r2SCAN+rVV10 gives Sc2Te3 (P21/m) a mean force-constant self-term for Sc of 103 N/m and a mean force-constant self-term for Te of 91 N/m.
r²SCAN predicts that Ag2ZnSiO4 (Pc) has a mean force-constant self-term for Ag of 51 N/m, a mean force-constant self-term for Zn of 179 N/m, a mean force-constant self-term for Si of 674 N/m and a mean force-constant self-term for O of 269 N/m.
r2SCAN+rVV10 predicts that PtSn3S8 (R-3m) has a mean force-constant self-term for Pt of 352 N/m, a mean force-constant self-term for Sn of 190 N/m and a mean force-constant self-term for S of 141 N/m.
r²SCAN gives Ba2In2O5 (C2/m) a mean force-constant self-term for Ba of 101 N/m, a mean force-constant self-term for In of 270 N/m and a mean force-constant self-term for O of 137 N/m.
r2SCAN+U gives MgNi2O4 (I41/a) a mean force-constant self-term for Mg of 193 N/m, a mean force-constant self-term for Ni of 407 N/m and a mean force-constant self-term for O of 228 N/m.
r2SCAN+rVV10 predicts that corderoite (Hg3S2Cl2) has a mean force-constant self-term for Hg of 110 N/m, a mean force-constant self-term for S of 145 N/m and a mean force-constant self-term for Cl of 36 N/m.
r²SCAN gives SrGe2F6 (C2/c) a mean force-constant self-term for Sr of 111 N/m, a mean force-constant self-term for Ge of 247 N/m and a mean force-constant self-term for F of 101 N/m.
r²SCAN gives Cu6TaNbS8 (P-4m2) a mean force-constant self-term for Cu of 75 N/m, a mean force-constant self-term for Ta of 451 N/m, a mean force-constant self-term for Nb of 429 N/m and a mean force-constant self-term for S of 160 N/m.
r²SCAN gives YZrN2 (R-3m) a mean force-constant self-term for Y of 219 N/m, a mean force-constant self-term for Zr of 215 N/m and a mean force-constant self-term for N of 169 N/m.
r²SCAN predicts that RuNbO4 (I41md) has a mean force-constant self-term for Ru of 452 N/m, a mean force-constant self-term for Nb of 343 N/m and a mean force-constant self-term for O of 227 N/m.
r²SCAN predicts that CuSnF6 (P-1) has a mean force-constant self-term for Cu of 222 N/m, a mean force-constant self-term for Sn of 545 N/m and a mean force-constant self-term for F of 136 N/m.
r2SCAN+rVV10 gives HgAsP (R3m) a mean force-constant self-term for Hg of 11 N/m, a mean force-constant self-term for As of 167 N/m and a mean force-constant self-term for P of 164 N/m.
r2SCAN+rVV10 gives BaMnSbF (P4/nmm) a mean force-constant self-term for Ba of 88 N/m, a mean force-constant self-term for Mn of 87 N/m, a mean force-constant self-term for Sb of 108 N/m and a mean force-constant self-term for F of 56 N/m.
r2SCAN+rVV10 predicts that Er(OH)2Cl (P21/m) has a mean force-constant self-term for Er of 233 N/m, a mean force-constant self-term for O of 392 N/m, a mean force-constant self-term for H of 275 N/m and a mean force-constant self-term for Cl of 68 N/m.
r²SCAN predicts that Mg2Rh3O8 (C2/m) has a mean force-constant self-term for Mg of 135 N/m, a mean force-constant self-term for Rh of 519 N/m and a mean force-constant self-term for O of 209 N/m.
r2SCAN+U predicts that ScVSbO6 (C2/c) has a mean force-constant self-term for Sc of 177 N/m, a mean force-constant self-term for V of 378 N/m, a mean force-constant self-term for Sb of 577 N/m and a mean force-constant self-term for O of 222 N/m.